Task: estimate the HSE result for TaNi6In (space group P-6m2).
Answer: calculated E_gap 0.00 eV

Task: estimate the r²SCAN result for AuSn (space group Cmcm).
Answer: calculated E_gap 0.00 eV
When AuSn (B8_1, P63/mmc) is measured, the band gap is 0 eV (a metal, no gap).